DFT results

formula	system	theory	remark	¹⁷O NMR quadrupolar coupling parameter C_Q [MHz]
reduced-density amorphous InGaZnO$_4$ (ρ = 5.24 g cm⁻³)	O atom (bonded to 3 In and 1 Ga; 3.41 Å from the defect) at an O vacancy holding one H (charge -1; as H on metal; the missing O was bonded to 2 In and 1 Ga; nearest metals In at 1.6 Å, In at 2.0 Å, In at 2.9 Å, In at 3.5 Å and Ga at 3.5 Å)	HSE06 on r2SCAN geometries	such values missed their lab check; a learned potential made the glass; metals trap two of the electrons, and in HSE06 such forms are almost never as stable as charge +1	-3.39